Simulation summary

TiWV₂O₈ (P2), (1,1) superlattice by DFT-r2SCAN -> net spin moment 0.33 Bohr magnetons per atom